First-principles data

PBEsol on rescaled r²SCAN geometries gives a neutral Al vacancy in AuAl2 (space group Fm-3m) (removed Al referred to the pure element) (remark: not checked against measurements) a defect formation energy of 1.9 eV. As measured, Au (Fm-3m) has a vacancy formation energy of 0.97 eV (mean of at least ten determinations). RPBE on rescaled r²SCAN geometries gives V_Au⁰ in cubic Au (space group Fm-3m) (remark: not checked against measurements) a defect formation energy of 0.3 eV.